Calculated properties

Formula & Symmetry & Case & Theory & Remark & Effective mass of electrons [m_0] \\
\hline
Hf$_2$GeSiO$_8$ & P2/m & - & MS1 & - & 0.45 \\
PbGe$_2$Cl$_6$ & C2/m & -3% uniaxial strain along [100] & rev-vdW-DF2 & - & 0.51 \\
CuCdAlSe$_3$ & Cm & on the lattice of CuCdAlS3 & PBEsol & - & 0.12 \\
AgCuAl$_2$S$_4$ & I$\bar{4}$2m & at 10 GPa & PBEsol & - & 0.24 \\
BiTe$_2$I$_4$ & P$\bar{1}$ & - & r2SCAN+D3(BJ) & doubtful & 1.49 \\
PbAuF$_5$ & P$\bar{1}$ & - & rVV10 & doubtful & 0.73 \\
LiNbRhGa & F-43m & - & PBEsol & - & 0.27 \\
NaAuTeSe$_2$ & C2/c & - & PBEsol & - & 0.30 \\
Ba$_3$CaPb$_2$O$_8$ & P$\bar{3}$m1 & - & r2SCAN & - & 0.46 \\
COTe & R3m & - & optB88-vdW & - & 1.01 \\
CBr$_2$Se$_4$ & Pna2$_1$ & -1.5% uniaxial strain along [010] & rVV10 & doubtful: it relaxed to a cell whose proportions differ from the given one's by over 8% & 0.44 \\
PbSnS$_2$ & Amm2 & -0.5% biaxial strain in the (001) plane & rVV10 & - & 0.24 \\
SnPb$_4$SeTe$_4$ & I4/mmm & - & PBEsol & doubtful: the gap is so narrow that the bands may be inverted & 0.16 \\
CoI$_3$ & C2/m & - & rev-vdW-DF2 & doubtful & 1.11 \\
Hg$_3$SbI$_3$ & Pm & - & WC & - & 0.06 \\
1T-HfSe$_2$ & - & +1.5% uniaxial strain along [1-100] & rev-vdW-DF2 & doubtful & 0.41 \\